DFT results

compound  symmetry  case  functional  electronic density of states near the Fermi level (within about 0.4 eV) [states/eV per atom]
Bi$_3$Sb$_3$Se$_4$S$_2$  P3m1, trigonal  neutral Sb vacancy (V$_{\mathrm{Sb}}$) (site 3 of 3), 36-atom supercell  r²SCAN+D3(BJ)  0.256
Hf$_3$CN$_2$  C2/m, monoclinic  P at the C position (P$_{\mathrm{C}}$), site fraction 1/5  DFT-PBEsol  0.265
rutile iridium dioxide  -  -  WC  0.491
ZrHf$_4$N$_5$  I4/mmm, tetragonal  Sn at the Hf position (Sn$_{\mathrm{Hf}}$) (site 2 of 2), 12.5% Sn doping  DFT-PBEsol  0.307